## (010) Al5 Ti1 surface (#65), film 12.5 angstroms in thickness
PET-OMAD-S (machine-learned potential) results
surface energy per unit area: 1.1 J/m^2

## (100) Ag1 Ba1 Na1 Se4 Sn1 surface (#82), film 11.1 angstroms in thickness
r²SCAN+SOC results
surface energy per unit area: 0.3 J/m^2

## (100) Ca2 In1 Ir2 surface (#127), film 6.9 angstroms in thickness
r²SCAN+SOC results
remark: doubtful: it includes the strain energy of another functional's geometry
surface energy per unit area: 1.1 J/m^2

## (112̄0) Mg1 O1 Sc2 surface (#160), film 9.6 angstroms in thickness
optB86b-vdW results
remark: doubtful: it includes the strain energy of another functional's geometry
surface energy per unit area: 1.3 J/m^2

## (112̄0) C1 Mo2 N2 Ta1 surface (#187), film 5.8 angstroms in thickness
r²SCAN+SOC results
remark: doubtful: it includes the strain energy of another functional's geometry
surface energy per unit area: 3.1 J/m^2

## (100) Al1 Ge2 Pd7 surface (#139), film 8.0 angstroms in thickness
r²SCAN+D3(BJ)-ATM results
surface energy per unit area: 1.6 J/m^2

## (001) Cu5 Pd4 surface (#71), film 10.6 angstroms in thickness
r2SCAN results
surface energy per unit area: 1.7 J/m^2

## (100) La1 Mn1 P2 Ru1 surface (#119), film 10.0 angstroms in thickness
MACE-MPA-0 (machine-learned potential) results
surface energy per unit area: 1.4 J/m^2

## (100) Ag2 Ga2 S1 Se3 surface (#5), film 16.3 angstroms in thickness
HSE06 results
surface energy per unit area: 0.6 J/m^2

## La2PtGa (P21/m), (010) surface, 13.0 Å film
PET-MAD-S 1.6 (machine-learned potential) results
surface energy per unit area: 1.0 J/m^2

## Cu2SiS2Se (Imm2), (010) surface, 5.5 Å film
HSE06 results
surface energy per unit area: 0.3 J/m^2

## (100) Pd2 Zn5 surface (#127), film 8.7 angstroms in thickness
PBEsol results
surface energy per unit area: 1.3 J/m^2

## (001) Pt1 Si1 Y2 surface (#11), film 7.3 angstroms in thickness
HSE06 results
remark: doubtful: it includes the strain energy of another functional's geometry
surface energy per unit area: 1.3 J/m^2

## (010) As2 In2 O1 Rb2 surface (#12), film 10.7 angstroms in thickness
PBEsol results
surface energy per unit area: 0.5 J/m^2

## Ag5Cu2 (C2/m), (100) surface, 9.5 Å film
N12 results
remark: doubtful: it includes the strain energy of another functional's geometry
surface energy per unit area: 1.2 J/m^2

## (010) Ge1 Ir1 Y1 surface (#62), film 6.4 angstroms in thickness
HSE06 results
remark: doubtful: it includes the strain energy of another functional's geometry
surface energy per unit area: 1.7 J/m^2

## (112̄0) Hf2 N3 Sc1 surface (#164), film 9.5 angstroms in thickness
rev-vdW-DF2 results
remark: doubtful: it includes the strain energy of another functional's geometry
surface energy per unit area: 3.2 J/m^2

## MgBe2S3 (Cc), (010) surface, 10.9 Å film
LAK results
remark: doubtful: it includes the strain energy of another functional's geometry
surface energy per unit area: 0.7 J/m^2

## (100) uranium diarsenide surface (#129), film 5.9 angstroms in thickness
MACE-MPA-0 (machine-learned potential) results
surface energy per unit area: 1.4 J/m^2

## (112̄0) Al3 Rh1 surface (#194), film 6.4 angstroms in thickness
PBEsol results
surface energy per unit area: 1.4 J/m^2

## (101) Ge2 Mo1 Ti2 surface (#127), film 12.3 angstroms in thickness
LDA results
remark: doubtful: it includes the strain energy of another functional's geometry
surface energy per unit area: 2.5 J/m^2

## NiAl5 (P-3m1), (10-10) surface, 7.3 Å film
r2SCAN results
surface energy per unit area: 1.1 J/m^2

## (001) Bi1 In2 Te1 surface (#63), film 6.1 angstroms in thickness
PBEsol results
surface energy per unit area: 0.2 J/m^2

## (001) barium tellurate surface (#14), film 13.5 angstroms in thickness
HSE06 results
surface energy per unit area: 0.5 J/m^2